Ag2Al2Se3S (C2); PET-OMat-S (machine-learned potential); cell volume per atom: 24.3 Å3/atom
W₂Mo₈Cr (C2/m); r²SCAN+rVV10; cell volume per atom: 15.2 Å3/atom
V₂Mo₃Cr₄ (10-10) (P-3m1), 14.5 Å film; SCAN+rVV10 (remark: doubtful: it includes the strain energy of another functional's geometry); specific surface energy: 3.61 J/m2
CaAuSb (P6₃mc); PET-MAD-S 1.6 (machine-learned potential) (remark: without LO-TO splitting); highest phonon wavenumber at q = 0 (without LO–TO splitting): 201 cm⁻¹
ordered Ta₀.₈₇₅Nb₀.₁₂₅N (C2), C-on-N substitution (site 4 of 4), 1 in 24; r²SCAN; lattice parameter a: 6.475 Å; lattice parameter b: 5.097 Å; c: 10.54 Å; doped-site bond distance d_avg, averaged over the 6 nearest neighbours: 2.224 Å; relative variation of the volume per atom: 0.284 %
arsenic(V) sulfide (Fdd2); PBEsol; bulk modulus: 8 GPa
Ga4Al4Se7S (P3m1), neutral Se vacancy (site 7 of 7), 48-atom cell; HSE06+D3(BJ); computed largest spacing between adjacent energy levels near the Fermi level: 1.179 eV; computed HOMO-LUMO energy gap ΔEHL: 1.179 eV
ordered CdS₀.₆Te₀.₄ (R3m); PET-MAD-S 1.6 (machine-learned potential); bulk modulus: 49 GPa
ordered In₀.₆₂₅Ga₀.₃₇₅N (Pm); DD-r²SCANH; computed largest spacing between adjacent energy levels near the Fermi level: 1.444 eV; computed HOMO-LUMO energy gap ΔEHL: 1.444 eV
ordered Sr₀.₅Ca₀.₅UO₄ (P2/m); LDA (remark: doubtful: it includes the strain energy of another functional's geometry); ΔHf: -3.53 eV per atom
KMnCO₃F (P-6c2), neutral K vacancy defect, 42-atom cell, from the pure elements; PBEsol (remark: not the ground state); formation enthalpy: 2.58 eV
Sr₂PbGe₂ (100) (Cmmm), 8.1 Å film; rev-vdW-DF2; density of states within about 0.2 eV of the Fermi energy: 0.715 states/eV per atom
Zr₂Ta₂WC₅ (C2/m), neutral Zr vacancy defect, 30-atom cell; HSE12s; density of states within about 0.4 eV of the Fermi energy: 0.214 states/eV per atom
ThFe₂Ge₂ (101) (I4/mmm), 7.5 Å film; HSE06 (remark: doubtful: it includes the strain energy of another functional's geometry); specific surface energy: 2.17 J/m2
Cu₈Ge (I4/mmm); r²SCAN+SOC; density of states within about 0.2 eV of the Fermi energy: 0.275 states/eV per atom
HgSbTeI (010) (Cm), 6.4 Å film; HISS; computed VBM–CBM gap: 1.67 eV
zinc orthotitanate (P4₃22), Cu-on-Zn substitution (6-fold site), 1 in 8; BEEF-vdW; total spin magnetic moment of the cell: 0.999 Bohr magnetons; largest on-site spin moment: 0.587 Bohr magnetons
YScAgCu (110) (P4mm), 7.2 Å film; PBEsol; work function: 3.38 eV
haydeeite (MgH₆Cu₃O₆Cl₂), P-on-O substitution, 1 in 18; r²SCAN; total spin magnetic moment of the cell: 8 Bohr magnetons; largest on-site spin moment: 0.704 Bohr magnetons
TaCo2Te3 (P21/m); HSE06; largest on-site spin moment: 1.887 Bohr magnetons
tantalum diarsenide (C2/m), neutral Ta antisite on the As site (8-fold site), 36-atom cell, Ta-rich; HSE06 (remark: doubtful: it includes the strain energy of another functional's geometry); formation enthalpy: 2.51 eV
TaPd2 (I4/mmm), (001) surface, 8.4 Å film; optB88-vdW; specific surface energy: 2.21 J/m2
ScHfSn (P4/nmm), (100) surface, 8.4 Å film; PET-OMat-S (machine-learned potential); specific surface energy: 1.46 J/m2
SrCa2Pd2 (P4/mbm), (100) surface, 7.9 Å film; r²SCAN; specific surface energy: 0.55 J/m2
epsilon-tantalum mononitride (P-62m), Cl-on-N substitution, 1 in 18; r²SCAN-L; density of states within about 0.4 eV of the Fermi energy: 0.222 states/eV per atom
chalcopyrite-type zinc tin antimonide; r²SCAN; lattice parameter a: 6.311 Å; c: 12.67 Å [observed: a = 6.273, c = 12.546 Å (chalcopyrite, 298 K)]
In4Sn5 (I4/mmm), Pb substituting for Sn (next to 8 In and 4 Sn), 1 in 15; optB88-vdW (remark: doubtful: it includes the strain energy of another functional's geometry); ΔE_sub: -0.03 eV
LaSO (110) (Cmce), 8.0 Å film; PBEsol; electron affinity: 1.72 eV
Rh₃Al (P4/mbm), neutral Rh antisite on the Al site, 32-atom cell; r²SCAN; density of states within about 0.4 eV of the Fermi energy: 0.847 states/eV per atom
Mn2Ag2AlS6 (C2/m); PET-OMat-S (machine-learned potential); cell volume per atom: 20.2 Å3/atom
BiSbSe₂Te (P-1), Br-on-Se substitution (next to 2 Bi and 1 Sb), 1 in 12; r²SCAN+rVV10; ΔE_sub: -0.08 eV
ordered GaTe₀.₅Se₀.₅, neutral Te vacancy defect in a sheet, 32-atom cell, from the pure elements; r²SCAN+D3(BJ) (remark: doubtful: it includes the strain energy of another functional's geometry); formation enthalpy: 2.56 eV